Q: What does optB88-vdW//rev-vdW-DF2 give for the AlI–F bond-breaking step AlFI* → AlI* + F* on Al-terminated D023-ZrAl₃(110) (remark: the same calculation in rev-vdW-DF2 missed its lab check)?
A: The transition-state energy relative to the adsorbed reactant is 0.50 eV.

Q: What does HSE06 give for a complex of substitutional vanadium on the Si site and interstitial F in 4H-silicon carbide (4H polytype, charge -2, spin 1, on the hexagonal site of Si, about Cs symmetry, nucleus: F with 2 Si at 1.86 Å and 1 V at 1.92 Å, part of the defect, 1.92 Å from the atom with the most spin) (remark: in a test radical the isotropic part was over 25% off the all-electron value)?
A: The Fermi contact hyperfine constant for ¹⁹F is -5.24 MHz and the ¹⁹F axial hyperfine parameter (A∥ − a_iso)/2 is 5.70 MHz.

Q: What does HSE06 give for a nearest-neighbor N_O–Zr_Hf pair in monoclinic hafnium oxide (charge 0, spin 1/2, on the O site with 3 Hf at a mean 2.08 Å, about C1 symmetry, nucleus: Zr with 6 O at 2.04 to 2.25 Å and 1 N at 2.19 Å, part of the defect, 2.19 Å from the atom with the most spin) (remark: this charge is never the stable one)?
A: The quadrupolar coupling constant of ⁹¹Zr is -30.1 MHz, the asymmetry of the EFG tensor is 0.64, the site spin magnetisation (Voronoi-cell integration) is -0.007 electrons, the integrated s spin density inside the atomic PAW sphere is -0.003 electrons, the d contribution to the site's PAW-sphere spin magnetisation is -0.008 electrons and the f-electron spin density integrated over the atomic PAW sphere is 0.001 electrons.

Task: estimate the r2SCAN result for a Ga atom (bonded to 4 O; 3.72 Å from the defect) at an O vacancy (charge 0; the missing O was bonded to 4 Zn; nearest metals Zn at 1.4 Å, Zn at 1.4 Å, Zn at 1.7 Å, Zn at 3.1 Å and Zn at 3.4 Å) in amorphous Ga-Zn oxide (Ga:Zn = 1:2) (remark: such values missed their lab check; a learned potential made the glass).
Answer: ⁷¹Ga quadrupolar coupling constant C_Q 19.1 MHz and asymmetry η_Q of the quadrupole coupling tensor 0.33

Q: What does ωB97X-D3(BJ) give for the reactant complex of the gas-phase ligand exchange RhCl3 + SiH(CH3)3 → RhHCl2 + SiCl(CH3)3 (singlet)?
A: The Rh–Cl separation for the bond that undergoes scission in the reaction is 2.29 Å, the Rh-Cl Mayer bond order (bond broken by the reaction) is 0.90, the Si–H separation for the bond that undergoes scission in the reaction is 1.84 Å, the Si-H Mayer bond order (bond broken by the reaction) is 0.27, the Rh-H bond distance (bond that forms during the reaction) is 1.53 Å and the Rh–H Mayer BO (bond made in the reaction) is 0.65.

Q: What does HSE06 give for O interstitial near the amorphous ZrO₂/amorphous Al₂O₃ interface (4.4 Å into amorphous ZrO₂ from interface 2, bonded to 2 O + 1 Zr at charge +2 and to 3 Zr at charge -2) (remark: one site in one model; includes a wider rearrangement of the stack; the defect moves or rebonds away from this site; its depth differs with its charge; this method missed its lab check)?
A: The defect effective U parameter centered on charge state -1 is -0.44 eV.

Task: estimate the HISS result for Mg on Zn's site next to interstitial F in InGaZnO4 (P2/m) (with its cations ordered, net spin 1 μB at charge 0 and 0 μB at charge -1) (remark: the same atoms are lower as another defect; such values missed their lab check).
Answer: photoluminescence linewidth at 0 K for recombination of a conduction-band electron with the defect in charge state 0 0.49 eV

Task: estimate the r2SCAN result for the 14 non-hydroxyl O atoms (those within 4 Å of the defect) at two interstitial H from a split H2 (charge 0; as one H on metal and a hydroxyl; the metals nearest to either H are Zn at 1.6 Å, Zn at 2.5 Å, In at 2.6 Å, In at 2.6 Å and In at 2.8 Å) in a-InGaZnO (In:Ga:Zn = 1:1:2) (remark: not checked against measurements; a learned potential made the glass).
Answer: mean O 1s binding energy shift in the initial-state approximation, relative to the same atoms without the defect -0.03 eV

Q: What does PBEsol on HSE06 geometries give for the point defect Rh_Zr in monoclinic zirconia (#14) (charge 0, spin 1/2, about C1 symmetry, nucleus: Zr with 7 O at 2.07 to 2.27 Å, 3.61 Å from the atom with the most spin) (remark: hardly checked against measurements for such a metal; the isotropic part lacks core polarization)?
A: The ⁹¹Zr dipolar hyperfine term T (A∥ = a_iso + 2T) is -1.21 MHz.

Q: What does r²SCAN+rVV10 give for the removal of one surface atom as AlF3(g) on initially bare α-Al2O3(0001), after adsorbing 2.9 HF per nm² (1.37 nm² cell) (remark: not checked against measurements; an upper bound)?
A: The E_rem, lowest value among the sites found, any ligands sourced from the surface is 6.79 eV.

Task: estimate the rev-vdW-DF2//r²SCAN+rVV10 result for the etch step Cl2(g) → Cl (on the site's neighbour Si and the site's own Sn) + Cl (on the site's own Sn), with the surface's Si-Sn (the named bond) parted (the first reaction of Cl2 near the Sn-Si back bond of (*Si)2SnCl2; once the site has reacted with 1 Cl2; Sn in place of the reacting Si atom) on Cl/Si(100)-(2×1) with Cl-Si-Si-Cl dimers (periodic slab with a lateral area of 1.18 nm²) (remark: not checked against measurements; includes the strain of a crowded layer).
Answer: initial-state adsorption energy E_ad (negative for binding) -0.25 eV and energy of the product state with respect to the non-interacting reactants -1.97 eV

Task: estimate the LDA on PBEsol geometries result for randomly distributed H interstitials in cubic scandium trialuminide (#221) (concentration of 5.8 per 100 lattice sites, starting from the MLIP-selected site) (remark: the interstitials may not be on their most stable site).
Answer: per-interstitial energy change if relaxed from the site found by a DFT search instead -0.05 eV